Calculated properties

* the gas-phase reaction Ga(iBu)3 → GaH(iBu)2 + Me2C=CH2: ωB97M-V//PBE0-D3(BJ) (remark: not checked against measurements) heat of reaction at 298 K (ΔH, negative if exothermic) 98.0 kJ mol⁻¹, reaction Gibbs energy, Δ_rG, at T = 298 K and p = 1 bar 40 kJ mol⁻¹, reaction Gibbs energy, Δ_rG, at T = 500 K and p = 1 bar -1 kJ mol⁻¹, reaction Gibbs energy, Δ_rG, at T = 700 K and p = 1 bar -43 kJ mol⁻¹
* gas-phase reaction cyclo[C(CH2CH3)(SiI3)CHCHCHCH] → cyclo[CHCHCHCHCI(CH2CH3)] + SiI2: RPBE//PBE0-D3(BJ) (remark: not checked against measurements) ΔH_rxn at 298 K 199.5 kJ mol⁻¹
* gas-phase reaction Hf(CH3O)(MeCp)2(CH3) + SiH(NH2)3 → HfH(CH3O)(MeCp)2 + Si(CH3)(NH2)3, second reactant: a molecular model of a hydride on nitride; surface modeled: silicon nitride: PW6B95-D3(BJ)//ωB97X-D3(BJ) (remark: not checked against measurements) heat of reaction ΔH at 298 K -22.8 kJ mol⁻¹
* gas-phase reaction Ta(CH3)3Cl2 → Ta(CH3)Cl2 + C2H6: CCSD(T)//PBE0-D3(BJ) (remark: not checked against measurements; a ground state's spin is unsure) ΔH_rxn at 298 K 165.1 kJ mol⁻¹
* the gas-phase reaction Sr(hfac)2 + H2O → Sr(OH)(hfac) + Hhfac, hfac: hexafluoroacetylacetonato: ωB97M(2)//PBE0-D3(BJ) (remark: not checked against measurements) heat of reaction at 298 K (ΔH, negative if exothermic) 150.8 kJ mol⁻¹
* gas-phase reaction AsH2(nPr) → AsH + C3H8: ωB97M(2)//PBE0-D3(BJ) (remark: not checked against measurements) heat of reaction at 298 K (ΔH, negative if exothermic) 129.0 kJ mol⁻¹
* gas-phase reaction SiH3I → SiH2I + H: rev-vdW-DF2//PBE0-D3(BJ) (remark: not checked against measurements) ΔH_rxn at 298 K 362.8 kJ mol⁻¹
* gas-phase reaction BH3 + H2S → BH2(SH) + H2: ωB97M-V//PBE0-D3(BJ) (remark: not checked against measurements) heat of reaction at 298 K (ΔH, negative if exothermic) -86.9 kJ mol⁻¹, reaction Gibbs energy, Δ_rG, at T = 298 K and p = 1 bar -81 kJ mol⁻¹, reaction Gibbs energy, Δ_rG, at T = 500 K and p = 1 bar -78 kJ mol⁻¹, reaction Gibbs energy, Δ_rG, at T = 700 K and p = 1 bar -76 kJ mol⁻¹
* insertion channel of the gas-phase SiCl₂ + RhCl₃ reaction leading to Rh(SiCl₃)Cl₂: ωB97M-V//ωB97X-D3(BJ) (remark: this method missed its lab check on transition metals' reaction enthalpies; a ground state's spin is unsure) heat of reaction ΔH at 298 K -314.6 kJ mol⁻¹, Δ_rG(100 °C, 1 bar) -248.8 kJ mol⁻¹, Δ_rG(200 °C, 1 bar) -230.4 kJ mol⁻¹, Δ_rG(300 °C, 1 bar) -212.2 kJ mol⁻¹, Δ_rG(400 °C, 1 bar) -194.0 kJ mol⁻¹
* gas-phase silyl group transfer between GaF₃ and SiH₄ producing Ga(SiH₃)F₂ and HF: PW6B95-D3(BJ)//ωB97X-D3(BJ) (remark: not checked against measurements) heat of reaction ΔH at 298 K 26.6 kJ mol⁻¹
* the gas-phase reaction Al(C2H5)2F → Al(C2H5)2 + F: r²SCAN+rVV10//PBE0-D3(BJ) (remark: not checked against measurements) ΔH_rxn at 298 K 660.6 kJ mol⁻¹
* gas-phase reaction GaH2(NEtMe) → GaH3 + MeN=CHMe: PBE0-D3(BJ) (remark: not checked against measurements) heat of reaction at 298 K (ΔH, negative if exothermic) 132.6 kJ mol⁻¹, ΔS(298 K, 1 bar) for the reaction 148 J/(mol K)
* gas-phase reaction SiBr3CH3 → SiBr2CH3 + Br: r²SCAN-D4//PBE0-D3(BJ) (remark: not checked against measurements) ΔH_rxn at 298 K 372.6 kJ mol⁻¹
* gas-phase reaction Cu(Me-amd)2 + H2O → Cu(OH)(Me-amd) + HMe-amd, Me-amd: N,N'-dimethylacetamidinato: ωB97M(2)//PBE0-D3(BJ) (remark: not checked against measurements) heat of reaction at 298 K (ΔH, negative if exothermic) 54.4 kJ mol⁻¹
* gas-phase formation of NbF₄I and AlFI₂ from NbF₅ and AlI₃ via ligand exchange: CCSD(T)//ωB97X-D3(BJ) (remark: not checked against measurements) heat of reaction ΔH at 298 K 2.8 kJ mol⁻¹
* gas-phase reaction Al(CH3CH(CH2)CH3)3 → Al(CH3CH(CH2)CH3)2(CH3) + CH3CHCH2: RPBE//PBE0-D3(BJ) (remark: not checked against measurements) ΔH_rxn at 298 K 36.0 kJ mol⁻¹
* gas-phase reaction SiCl3(OiPr) → SiCl3(OH) + propene: CCSD(T)//PBE0-D3(BJ) (remark: not checked against measurements) heat of reaction at 298 K (ΔH, negative if exothermic) 66.2 kJ mol⁻¹
* abstraction reaction TaCl₅ + SiCl₃ → TaCl₄ + SiCl₄ in the gas phase: r²SCAN-D4//ωB97X-D3(BJ) (remark: the same calculation in ωB97M-V missed its lab check on transition metals' reaction enthalpies; strong spin-orbit coupling is left out) heat of reaction ΔH at 298 K -79.0 kJ mol⁻¹
* the gas-phase reaction WCl5 + H2 → WHCl4 + HCl: ωB97M(2)//PBE0-D3(BJ) (remark: not checked against measurements; spin-orbit coupling is treated only roughly) heat of reaction at 298 K (ΔH, negative if exothermic) 80.3 kJ mol⁻¹
* gas-phase silyl group transfer between HfCl₄ and SiH₄ producing Hf(SiH₃)Cl₃ and HCl: PW6B95-D3(BJ)//ωB97X-D3(BJ) (remark: not checked against measurements) heat of reaction ΔH at 298 K 198.3 kJ mol⁻¹
* gas-phase reaction Ir(MeCp)(cod) → IrH(cod) + cyclo[C(CH2)CHCHCHCH], cod: 1,5-cyclooctadiene: optB88-vdW//PBE0-D3(BJ) (remark: not checked against measurements) ΔH_rxn at 298 K 312.4 kJ mol⁻¹
* the gas-phase protolysis CuCl + HCOOH → Cu(HCOO) + HCl: PBE0-D3(BJ)//ωB97X-D3(BJ) (remark: the same calculation in ωB97M-V missed its lab check on transition metals' reaction enthalpies) heat of reaction ΔH at 298 K 47.7 kJ mol⁻¹
* gas-phase reaction SeHI → Se + HI: CCSD(T)//PBE0-D3(BJ) (remark: not checked against measurements; spin-orbit coupling is treated only roughly) heat of reaction at 298 K (ΔH, negative if exothermic) 181.9 kJ mol⁻¹
* metathesis reaction NbF₅(g) + SiH₃N(CH₃)₂(g) → Nb(N(CH₃)₂)F₄(g) + SiH₃F(g): PW6B95-D3(BJ)//ωB97X-D3(BJ) (remark: not checked against measurements) heat of reaction ΔH at 298 K -41.5 kJ mol⁻¹